First-principles data

When the Si–O bond-breaking step in the wet etching of SiO2 (modeled by the Si(OSiH3)F2-OSiH3 cluster) by aqueous HF with acetic acid (associative reaction path, 1 M etchant as a preformed complex, 3 added explicit waters) is calculated with r2SCAN-D4/SMD//B3LYP-D4 (remark: this method missed its lab check; in ωB97M-V/SMD it lies below a neighboring minimum, so is no barrier from that side), the Gibbs energy of the second transition state relative to the separated reactants (Si-O breaks and H transfer, 25 °C) is 36.3 kJ/mol.
We ran PBE0-D3(BJ)/SMD//B3LYP-D4 on the Ga(OH)2(H2O)-AsH2 + Br2 reaction in water (Ga–As bond oxidation, cluster model of GaAs) (with 3 extra water molecules treated explicitly, 1 mol L⁻¹ etchant, oxidation via a multistep mechanism) (remark: this method missed its lab check; no saddle was found, so a constrained structure stands in for it; in ωB97M-V/SMD it lies below a neighboring minimum, so is no barrier from that side; includes the metal's uptake of water; the metal may hold too few waters) and found that its Gibbs energy of the second transition state relative to the separated reactants (As-Br forms, 25 °C) is -151.8 kJ/mol.
When aqueous Si-Ge scission with F⁻ as the etching species (Si(GeH3)3-GeH3 cluster for SiGe) (with 3 extra explicit water molecules and 1 M etchant, via an associative route) is calculated with PBE0-D3(BJ)/SMD//B3LYP-D4 (remark: this method missed its lab check; no saddle was found, so a constrained structure stands in for it), the Gibbs energy of the second transition state relative to the separated reactants (Si-Ge breaks, 25 °C) is 109.4 kJ/mol.
We ran ωB97M-V/SMD//B3LYP-D4 on the aqueous cleavage of the Si-O bond of Si(CH3)3-OSiH3 (a cluster model of a low-k organosilicate) by acetic acid (with 3 extra explicit water molecules and 1 M etchant, via an associative route) (remark: this method missed its lab check; in ωB97M-V/SMD it lies below a neighboring minimum, so is no barrier from that side) and found that its Gibbs energy of the second transition state relative to the separated reactants (Si-O breaks and H transfer, 25 °C) is 105.8 kJ/mol.